Computed values

BeGeSb$_{2}$ [I$\bar{4}$2d] | GGA-PBEsol | enthalpy of formation: 0.06 eV atom⁻¹
SrLa2S2F4 [I4/mmm], +0.5% biaxial strain in the (001) plane | GW (G0W0 from HSE06) | calculated band gap E$_{g}$: 3.67 eV
Mg$_{4}$HfGeO$_{8}$ [F$\bar{4}$3m] | DD-r²SCANH | calculated direct band gap: 6.849 eV
LaCu$_{2}$Zn$_{3}$ [P6/mmm] | SevenNet-l3i5 (machine-learned potential) | volume per atom: 17.3 A^3/atom
HfZrCo$_{2}$Zn [Imm2] | r²SCAN | volume per atom: 15.4 A^3/atom
MgCd$_{4}$Hg$_{3}$Te$_{8}$ [P3m1] | N12 | enthalpy of formation: -0.32 eV atom⁻¹
PbPtO4 [Cmmm, orthorhombic] | r²SCAN+rVV10 (remark: doubtful: it includes the strain energy of another functional's geometry) | enthalpy of formation: -0.84 eV atom⁻¹
K2TlGaSe6 [Cm] | DFT-LDA | volume per atom: 26.7 A^3/atom
SrGeF$_{6}$ [Fm$\bar{3}$m] | r²SCAN | a-axis length: 8.411 Å | density ρ: 3.062 g/cm3 | mean NN distance: 1.875 Å
LaRu$_{2}$GeAs [I4mm] | HSE | elastic stiffness constant C$_{33}$: 184.4 GPa | elastic stiffness constant C$_{44}$: 81.18 GPa | Poisson's ratio from the Hill-averaged bulk and shear moduli: 0.238 | isotropic aggregate V$_{P}$: 5.319 km/s | speed of sound (shear waves, polycrystal): 3.120 km/s | elastic Debye temperature θ$_{D}$: 389.9 K
A15 Nb$_{3}$Au, under biaxial strain of +1% in the (110) plane, other dimensions fixed | r²SCAN | softest optical mode frequency at q = 0 (negative if unstable): 74.62 1/cm
Cd$_{3}$HgSTe$_{3}$ [P3m1], [11$\bar{2}$0] axis strained by -1.5%, remaining dimensions unchanged | SOGGA11 | softest optical mode frequency at q = 0 (negative if unstable): 21.56 1/cm
PdTeSe [P3m1] | HISS | calculated band gap E$_{g}$: 0.00 eV
WPdNi$_{4}$ [F$\bar{4}$3m] | r²SCAN (remark: without LO-TO splitting) | maximum zone-center phonon frequency (no LO-TO splitting): 449 1/cm
SrNiCuSi [R3m] | HSE (remark: doubtful: it includes the strain energy of another functional's geometry) | enthalpy of formation: -0.38 eV atom⁻¹
YScAg$_{3}$ [Cmcm] | HSE | K$_{0}$: 78 GPa
In4GaP2As3 [R3m] | GGA-PBEsol | K$_{0}$: 62 GPa
SrTiO$_{3}$ [R3c] | GGA-PBEsol | a-axis length: 5.507 Å | cell length c: 13.46 Å | density ρ: 5.169 g/cm3 | mean NN distance: 2.045 Å [experiment: SrTiO3 (Pm-3m): density 5.12 g/cm³ (293 K)]
tetragonal LaVO$_{4}$ [I4$_{1}$/amd] | PET-OMAD-S (machine-learned potential) | average lattice thermal conductivity at 300 K: 3.388 W/m·K | κ$_{ph}$(300 K) perpendicular to the c axis: 2.438 W/m·K | c-axis phonon thermal conductivity κ$_{ph}$ at T = 300 K: 5.287 W/m·K | directionally averaged lattice thermal conductivity at 300 K without isotope scattering: 3.392 W/m·K
KMgVO$_{4}$ [Cmcm] | r²SCAN | density ρ: 3.180 g/cm3 | mean NN distance: 1.868 Å | a-axis length: 5.644 Å | length of lattice vector b: 9.210 Å | cell length c: 7.165 Å | ⟨d$_{NN}$⟩ (K site, 4-fold coordination): 2.562 Å
GdGaO$_{3}$ [C2/m] | r²SCAN (remark: doubtful: the cell and its end members may not have kept one structure) | ΔH$_{mix}$ relative to Ga$_{2}$O$_{3}$ (C2/m) and Gd$_{2}$O$_{3}$ (C2/m): 143.7 meV per atom
Ta$_{2}$O$_{5}$ [Cmmm], 4.5 GPa | GGA-PBEsol | a-axis length: 3.819 Å | length of lattice vector b: 12.93 Å | cell length c: 3.845 Å | density ρ: 7.729 g/cm3 | mean NN distance: 1.924 Å | shortest bond length from O to its first coordination sphere: 1.892 Å [experiment: Ta2O5 (tantite) at ambient pressure: density 8.45 g/cm³ (calculated from X-ray cell)]
BeCdGe$_{2}$P$_{4}$ [I$\bar{4}$], at the lattice parameters of BeCdSi$_{2}$P$_{4}$ | DFT-LDA | calculated direct band gap: 1.166 eV
MgTlCl3 [Pm-3m] | TPSS | calculated direct band gap: 4.540 eV
ZrV3CN3 [Amm2] | PET-OMAD-S (machine-learned potential) (remark: without LO-TO splitting) | maximum zone-center phonon frequency (no LO-TO splitting): 749 1/cm
Te4As3PCl4 [P3m1] | HSE06+D3 | density ρ: 4.759 g/cm3 | mean NN distance: 2.643 Å | a-axis length: 7.695 Å | cell length c: 6.178 Å | avg. distance from As to its 6 NNs: 2.732 Å | avg. distance from P to its 6 NNs: 2.745 Å
NiC$_{2}$N$_{2}$SeS [Cm], ε_[010] = +3%, uniaxial | HSE | calculated band gap E$_{g}$: 2.45 eV
Ba$_{2}$Sn$_{3}$O$_{8}$ [C2/m], +0.75% equibiaxial strain in (001) | rigid-ion Morse (force field) (remark: without LO-TO splitting) | maximum zone-center phonon frequency (no LO-TO splitting): 736 1/cm
Ag$_{2}$Cu$_{5}$ [I4/mmm] | MACE-MPA-0 (machine-learned potential) | elastic stiffness constant C$_{44}$: 60.29 GPa | Poisson's ratio from the Hill-averaged bulk and shear moduli: 0.372 | isotropic aggregate V$_{P}$: 4.064 km/s | speed of sound (shear waves, polycrystal): 1.834 km/s | elastic Debye temperature θ$_{D}$: 256.8 K
Hf6PtAl2 [P-62m], at 2 GPa | r²SCAN | softest optical mode frequency at q = 0 (negative if unstable): 86.77 1/cm
BaAl2ZrO6 [P-3m1] | GGA-PBEsol | hole eff. mass (directional harmonic avg.): 1.360 m0 | shear modulus (VRH average): 52.15 GPa | Hill Young's modulus E$_{H}$: 140.1 GPa | elastic stiffness constant C$_{11}$: 171.8 GPa | elastic stiffness constant C$_{12}$: 105.5 GPa
SnGe [C2/m] | GGA-PBEsol | enthalpy of formation: 0.08 eV atom⁻¹